Calculated properties

Q: What does r²SCAN give for B$_{\mathrm{i}}$ diffusion in rhodium metal (Fm$\bar{3}$m, No. 225) (highest saddle point along the three-dimensional migration path, B with 4 Rh in its first coordination shell)?
A: The ħω of B (softer of two modes perpendicular to the path, fixed host) is 85 meV and the higher vibrational energy ħω of B perpendicular to the migration path (host atoms fixed) is 85 meV.

Q: What does r²SCAN give for B$_{\mathrm{i}}$ diffusion in aluminum (Fm$\bar{3}$m, No. 225) (highest saddle point along the three-dimensional migration path, B with 6 Al in its first coordination shell)?
A: The ħω of B (softer of two modes perpendicular to the path, fixed host) is 43 meV and the higher vibrational energy ħω of B perpendicular to the migration path (host atoms fixed) is 105 meV.

Q: What does r²SCAN give for the bound B–vacancy pair, with the vacancy on the Al site, in OsAl (Pm$\bar{3}$m, No. 221) (B adjacent to 8 Os and 6 Al)?
A: The B vibrational energy ħω (lowest of three modes, frozen host lattice) is 27 meV, the B vibrational energy ħω (middle of three modes, frozen host lattice) is 27 meV and the energy of the highest of the three local vibrational modes of B in a frozen host lattice is 27 meV.

Task: estimate the r²SCAN result for one boron atom captured by a single vacancy in molybdenum (Im$\bar{3}$m, No. 229) (nearest neighbors of B: 13 Mo).
Answer: B vibrational energy ħω (lowest of three modes, frozen host lattice) 24 meV, B vibrational energy ħω (middle of three modes, frozen host lattice) 28 meV and energy of the highest of the three local vibrational modes of B in a frozen host lattice 28 meV

Task: estimate the r²SCAN result for B$_{\mathrm{i}}$ diffusion in platinum (Fm$\bar{3}$m, No. 225) (highest saddle point along the three-dimensional migration path, B with 4 Pt in its first coordination shell) (remark: run without spin, though r2SCAN would give the crystal moments).
Answer: ħω of B (softer of two modes perpendicular to the path, fixed host) 95 meV and higher vibrational energy ħω of B perpendicular to the migration path (host atoms fixed) 95 meV